AlGa5P6 (No. 156) (ε_[1-100] = -1%, uniaxial) was studied in DFT-PBE, where its average lateral strain equals 0.213 %. Pb2TiReO6 (Fm-3m) was studied in DFT-PBEsol, where its crystal density equals 10.13 g/cm³, its mean nearest-neighbor separation equals 2.126 Å, its a equals 7.874 Å and its average of the 12 shortest interatomic distances from the Pb site equals 2.784 Å. Within PW91, V2MnNiO7 (No. 5) (remark: doubtful: it includes the strain energy of another functional's geometry) is found to have an E_f of -1.89 eV/atom. ordered Ga0.5Al0.5Sb (No. 8) was studied in MACE-MPA-0 (machine-learned potential), where its Hill shear modulus equals 25.66 GPa, its polycrystalline Young's modulus (Hill) equals 65.93 GPa, its ν_VRH equals 0.285, its calculated Vickers hardness (empirical relation) equals 3.875 GPa, its polycrystalline longitudinal sound velocity equals 4.243 km s⁻¹ and its transverse elastic wave velocity in the polycrystal equals 2.328 km s⁻¹. When Ga0.5Al0.5Sb (alloy, F-43m) is measured, the Knoop hardness is 335 kgf/mm² (polycrystal). Within DFT-PBEsol, Al2InAs3 (No. 119) is found to have a lowest zone-center optical phonon frequency (negative if imaginary) of 60.18 cm-1. Within HSE06@PBE, ZnPbCs2Br6 (No. 87) is found to have a theoretical lowest direct bandgap of 3.401 eV. Pb2MnHfSi2 (No. 12) (lattice parameters set to NbMnPb2Si2 values) was studied in optB88-vdW, where its magnetic moment per atom equals 0.52 Bohr magnetons per atom. ordered InSe0.5S0.5 (No. 187) was studied in PET-OMat-S+D3(BJ) (machine-learned potential), where its E_f equals -0.54 eV/atom. Within PBEsol+SOC, PdNi (No. 221) (at 1.5 GPa) is found to have a N(E) within ~0.2 eV of EF of 1.517 states/eV per atom, an average Fermi velocity of 2.441 10⁵ m/s and a maximum spin magnetic moment on a single atom of 0.693 μB. Within PET-OMat-S (machine-learned potential), ordered Ta0.5Nb0.5C (No. 187) (remark: without LO-TO splitting) is found to have a maximum zone-center phonon frequency (no LO-TO splitting) of 657 cm-1. Within DFT-PBEsol, Rh6ScC2S2 (No. 6) is found to have an E_f of -0.20 eV/atom. ZnMg2O3 (No. 164) (ε_[0001] = +1.6%, uniaxial) was studied in DFT (r2SCAN), where its me* equals 0.33 m₀. Within optB88-vdW, Al2GaSb3 (No. 44) is found to have a theoretical lowest direct bandgap of 0.676 eV. Within MACE-MPA-0+D3(BJ) (machine-learned potential), AlScLa2O6 (No. 87) (ε_[100] = +2%, uniaxial) is found to have an elastic strain energy of 3.428 meV/atom and a uniaxial stress (+ tensile, − compressive) of 4.544 GPa. Within PET-MAD-S 1.6 (machine-learned potential), Ge2Sn9C (No. 156) is found to have a lowest zone-center optical phonon frequency (negative if imaginary) of 20.79 cm-1. AuLi3H4O4 (No. 8) was studied in SevenNet-l3i5 (machine-learned potential), where its Hill shear modulus equals 18.49 GPa, its polycrystalline Young's modulus (Hill) equals 48.34 GPa, its ν_VRH equals 0.308, its polycrystalline longitudinal sound velocity equals 4.008 km s⁻¹, its transverse elastic wave velocity in the polycrystal equals 2.113 km s⁻¹ and its θD^el equals 331.5 K. Within TPSS, RhNb3 (No. 223) (remark: doubtful: it includes the strain energy of another functional's geometry) is found to have an E_f of -0.27 eV/atom. NiZn2O3 (No. 164) was studied in DFT-PBE, where its volume equals 9.9 Å³/atom. Within HSE06@PBE, a 2D slab of Bi2Te2Se is found to have a theoretical energy band gap of 1.29 eV. Within DFT (LDA), Cd3Pt3Ge2 (No. 25) is found to have a N(E) within ~0.2 eV of EF of 0.347 states/eV per atom. half-Heusler CoNbSb (No. 216) ((001) in-plane biaxial strain of +2.4%) was studied in DFT-PBEsol (remark: without LO-TO splitting), where its maximum zone-center phonon frequency (no LO-TO splitting) equals 219 cm-1. Within PW91, NbZrGeSi (No. 160) is found to have a N(E) within ~0.2 eV of EF of 0.592 states/eV per atom and an average Fermi velocity of 3.541 10⁵ m/s. Within DFT-PBEsol, L12 Pt3Sc (remark: without LO-TO splitting) is found to have a maximum zone-center phonon frequency (no LO-TO splitting) of 235 cm-1. Within DFT (r2SCAN), ordered Sr0.5Ca0.5TaO3 (No. 44) ((001) plane strained biaxially by -3.6%, remaining dimensions unchanged) is found to have a N(E) within ~0.2 eV of EF of 0.271 states/eV per atom and a half-trace of the in-plane stress tensor (compression negative) of -16.87 GPa. Within PET-MAD-S 1.6 (machine-learned potential), RuCuAl (F-43m) (+1.5% biaxial strain in the (111) plane) is found to have a lowest zone-center optical phonon frequency (negative if imaginary) of 204.2 cm-1. Within DFT (r2SCAN), Sn2OF2 (No. 12) (remark: doubtful) is found to have a hole effective mass mh* harmonically averaged over directions of 0.742 m₀. ZrHf2GeO8 (No. 160) was studied in DFT-PBE (remark: doubtful: it includes the strain energy of another functional's geometry), where its E_f equals -2.88 eV/atom. Within PET-MAD-S 1.6 (machine-learned potential), WC-type NbN (lattice parameters set to WN values) (remark: without LO-TO splitting) is found to have a maximum zone-center phonon frequency (no LO-TO splitting) of 576 cm-1. MoSTe (R3m) (-3% biaxial strain in the (0001) plane) was studied in PBE+D3(BJ), where its a equals 3.223 Å, its lattice constant c equals 19.45 Å, its crystal density equals 7.279 g/cm³, its mean nearest-neighbor separation equals 2.495 Å, its distance from molybdenum to the closest atom in its first coordination shell equals 2.394 Å and its longest Mo bond length in the first coordination shell equals 2.697 Å. NbAlO4 (No. 60) was studied in DFT (r2SCAN), where its lowest zone-center optical phonon frequency (negative if imaginary) equals 90.72 cm-1, its mean high-frequency relative permittivity equals 5.021 and its zero-frequency electronic refractive index (directional average) equals 2.241. ordered MgSn0.5Si0.5N2 (No. 82) ((001) in-plane biaxial strain of -3%) was studied in DFT-PBEsol, where its a equals 4.570 Å, its lattice constant c equals 9.147 Å, its crystal density equals 4.372 g/cm³, its mean nearest-neighbor separation equals 1.873 Å, its distance from nitrogen to the closest atom in its first coordination shell equals 1.760 Å and its longest N bond length in the first coordination shell equals 1.760 Å. La2NiAlO6 (P4/mmm) was studied in DFT-PBEsol, where its magnetic moment per atom equals 0.02 Bohr magnetons per atom.